Computed values

[PET-MAD-S 1.6+D3(BJ) (machine-learned potential)] In3Al4P5As2 (space group Cm), +2.4% shear strain between [001] and [010]: E(ε) − E(0) = 2.025 meV atom⁻¹, shearing stress = 1.156 GPa
[PET-MAD-S 1.6 (machine-learned potential)] half-Heusler TiNiSi, under uniaxial strain of +1.6% in the [111] direction: E(ε) − E(0) = 2.679 meV atom⁻¹, uniaxial normal stress (compression negative) = 3.879 GPa
[GGA-PBE] AlSbO4 (space group P3121), +3% biaxial strain in the (0001) plane: E(ε) − E(0) = 3.581 meV atom⁻¹, mean in-plane stress σ∥ (positive = tensile) = 1.217 GPa
[MACE-MPA-0 (machine-learned potential)] TiV2NbO8 (space group Cmmm, No. 65), biaxially strained by -1.2% in the (100) plane: E(ε) − E(0) = 4.416 meV atom⁻¹, mean in-plane stress σ∥ (positive = tensile) = -5.442 GPa
[CHGNet 0.3.0 (machine-learned potential)] SnGe9 (space group Imm2, No. 44), under uniaxial strain of +2.25% in the [100] direction: E(ε) − E(0) = 0.640 meV atom⁻¹, uniaxial normal stress (compression negative) = 0.349 GPa
[GGA-PBE] MgCuP (space group Pnma, No. 62), [001]–[010] shear strain: +1.8%: E(ε) − E(0) = 0.725 meV atom⁻¹, shearing stress = 0.864 GPa
[GGA-PBE] WMoO6 (space group P4mm, No. 99), (001) plane strained biaxially by +2.4%, remaining dimensions unchanged (remark: doubtful): E(ε) − E(0) = 22.51 meV atom⁻¹
[r²SCAN] LiLaV2O7 (space group I-4m2), +3% uniaxial strain along [110], other dimensions held: E(ε) − E(0) = 8.185 meV atom⁻¹, uniaxial normal stress (compression negative) = 7.440 GPa
[EAM (force field)] 4H hexagonal Ag, +1.5% [1-100] uniaxial strain, lateral dimensions fixed: E(ε) − E(0) = 1.704 meV atom⁻¹, uniaxial normal stress (compression negative) = 2.100 GPa
[MACE-MPA-0 (machine-learned potential)] In2GaAlSb4 (space group Pmm2, No. 25), under uniaxial strain of -2% in the [010] direction: E(ε) − E(0) = 2.387 meV atom⁻¹, uniaxial normal stress (compression negative) = -1.171 GPa
[PET-OMat-S (machine-learned potential)] rutile VO2 (space group P4_2/mnm, No. 136), under uniaxial strain of +2% in the [100] direction: E(ε) − E(0) = 2.343 meV atom⁻¹, uniaxial normal stress (compression negative) = 3.621 GPa
[MEAM (force field)] MnCoNi2 (space group Pmmm, No. 47), under uniaxial strain of -0.5% in the [100] direction: E(ε) − E(0) = 0.185 meV atom⁻¹, uniaxial normal stress (compression negative) = -1.053 GPa
[GGA-PBE] Ti2NbN3 (space group P-3m1), +2.4% biaxial strain in the (0001) plane, other dimensions held (remark: doubtful): E(ε) − E(0) = 20.95 meV atom⁻¹
[non-SCC DFTB (tight binding)] SiO2 (space group Fddd), +1% uniaxial strain along [100], other dimensions held: E(ε) − E(0) = 0.798 meV atom⁻¹, uniaxial normal stress (compression negative) = 1.958 GPa
[GGA-PBE] Sn3GeSi2N8 (space group Pm, No. 6), (001) plane strained biaxially by -2.25%, remaining dimensions unchanged: E(ε) − E(0) = 14.49 meV atom⁻¹, mean in-plane stress σ∥ (positive = tensile) = -7.412 GPa
[PBE+D3] InAs, biaxially strained by +1% in the (001) plane: E(ε) − E(0) = 1.138 meV atom⁻¹, mean in-plane stress σ∥ (positive = tensile) = 0.639 GPa
[PET-MAD-S 1.6 (machine-learned potential)] InGaPAs (space group P3m1, No. 156), under uniaxial strain of -2% in the [0001] direction: E(ε) − E(0) = 4.139 meV atom⁻¹, uniaxial normal stress (compression negative) = -2.707 GPa
[rigid-ion Morse (force field)] ZnO (space group F-43m, No. 216), under uniaxial strain of +1.6% in the [111] direction: E(ε) − E(0) = 1.704 meV atom⁻¹, uniaxial normal stress (compression negative) = 2.970 GPa
[MACE-MPA-0 (machine-learned potential)] Cu2ZnSnSe4 (space group I-42m, No. 121), biaxially strained by -1.6% in the (110) plane: E(ε) − E(0) = 3.696 meV atom⁻¹, mean in-plane stress σ∥ (positive = tensile) = -1.556 GPa
[MACE-MPA-0 (machine-learned potential)] Li2MnNbO4 (space group Imma), +1.5% biaxial strain in the (010) plane, other dimensions held: E(ε) − E(0) = 3.445 meV atom⁻¹, mean in-plane stress σ∥ (positive = tensile) = 3.377 GPa
[LDA] Zn8S7Se (space group P3m1, No. 156), under uniaxial strain of +2% in the [0001] direction: E(ε) − E(0) = 2.685 meV atom⁻¹, uniaxial normal stress (compression negative) = 2.577 GPa
[revPBE+D3] InGaN2 (space group R3m, No. 160), (0001) plane strained biaxially by +2.25%, remaining dimensions unchanged: E(ε) − E(0) = 12.89 meV atom⁻¹, mean in-plane stress σ∥ (positive = tensile) = 6.276 GPa
[PET-OMat-S (machine-learned potential)] RuCo3Si4 (space group R3), +3% shear strain between [0001] and [1-100]: E(ε) − E(0) = 3.380 meV atom⁻¹, shearing stress = 3.169 GPa
[PET-MAD-S 1.6+D3(BJ) (machine-learned potential)] InGaSb2 (space group P3m1, No. 156), under uniaxial strain of -1% in the [1-100] direction: E(ε) − E(0) = 0.640 meV atom⁻¹, uniaxial normal stress (compression negative) = -0.658 GPa
[RPBE] cubic BaZrO3 (space group Pm-3m, No. 221), under uniaxial strain of -0.5% in the [111] direction: E(ε) − E(0) = 0.289 meV atom⁻¹, uniaxial normal stress (compression negative) = -1.054 GPa
[GGA-PBEsol] YSc5N6 (space group Pmmm, No. 47), biaxially strained by +0.8% in the (001) plane: E(ε) − E(0) = 1.974 meV atom⁻¹, mean in-plane stress σ∥ (positive = tensile) = 3.545 GPa
[MACE-MPA-0 (machine-learned potential)] MnFeTe2 (space group P-3m1, No. 164), biaxially strained by -0.5% in the (0001) plane: E(ε) − E(0) = 0.291 meV atom⁻¹, mean in-plane stress σ∥ (positive = tensile) = -0.438 GPa
[TPSS] HgZnSe2 (space group P3m1, No. 156), biaxially strained by +0.8% in the (10-10) plane: E(ε) − E(0) = 0.179 meV atom⁻¹, mean in-plane stress σ∥ (positive = tensile) = 0.604 GPa
[PET-MAD-S 1.6 (machine-learned potential)] BaSrHfZrO6 (space group R-3m), +2% uniaxial strain along [1-100], other dimensions held: E(ε) − E(0) = 4.921 meV atom⁻¹, uniaxial normal stress (compression negative) = 5.398 GPa
[PBE+D3(BJ)] Zr2Br3Cl5 (space group P1, No. 1), (001) plane strained biaxially by +2%, remaining dimensions unchanged: E(ε) − E(0) = 1.557 meV atom⁻¹, mean in-plane stress σ∥ (positive = tensile) = 0.522 GPa
[EAM (force field)] NiCu5Al2 (space group R-3m, No. 166), biaxially strained by -3% in the (11-20) plane: E(ε) − E(0) = 16.66 meV atom⁻¹, mean in-plane stress σ∥ (positive = tensile) = -7.186 GPa
[PET-OMat-S (machine-learned potential)] GaSe, ultrathin sheet, biaxial in-plane strain ε = +0.75%: E(ε) − E(0) = 0.944 meV atom⁻¹, mean in-plane 2D stress (positive = tensile) = 0.623 N/m